Q: What does DD-PBE0 on r²SCAN geometries give for amorphous AlN with one added Ag atom (charge 0 e, most stable site in each amorphous cell, cell-averaged) (remark: not checked against measurements; a learned potential made the glass; the glass settled further in some cells; charge or spin leaves the guest in some cells)?
A: The solution energy relative to a free Ag atom is 0.10 eV.

Q: What does rev-vdW-DF2 give for the band of the antisymmetric Si-N stretch of NH2 bonded to two Si (one mode per cell) at the reacting site before the step N-MoF5* + N2H4 → N-MoF4(NHNH2)* + HF (earlier: MoF6 binds at N-H and loses F as HF; one surface proton had also moved) on β-Si$_3$N$_4$(0001) with surface densities of 6.0 nm⁻² for NH$_2$ and 6.0 nm⁻² for NH (1.5 nm² per periodic cell) (remark: such values missed their lab check in r2SCAN+rVV10; less sure, as it couples to atoms that were held)?
A: The ω$_{harm}$ is 715 cm-1.